Calculated properties

We ran r²SCAN on interstitial Al in beta-MoSi2 in P6222 (remark: the guest may have taken a host atom's site) and found that its shortest Al–Si bond length, q = +1 is 2.43 angstrom.